{"formula": "MoRu3Co2", "sg": "P-6m2", "xc": "DFT (PBEsol)", "net magnetization [Bohr magnetons per atom]": 0.38}
{"formula": "SrMg2InGe", "sg": "I4mm", "case": "at 4.5 GPa", "xc": "PET-OMat-S (machine-learned potential)", "mean atomic volume [Å3/atom]": 23.7}